Calculated properties

When a sheet of CdCl2-type NiCl2 (R-3m) (1 layer) is calculated with PBE+D2, the magnetization M is 0.7 Bohr magnetons per atom.
We ran DFT (PBEsol) on the (100) surface of TaMnGe4 (C2/m) (12.4 Å film) and found that its magnetization M is 0.3 Bohr magnetons per atom.